Calculated properties

alpha-B₂Mo (space group P6/mmm), Nb_Mo, 5.56% Nb-doped by BEEF-vdW → D(E) averaged from about 0.4 eV below to about 0.4 eV above E_F 0.493 states/eV per atom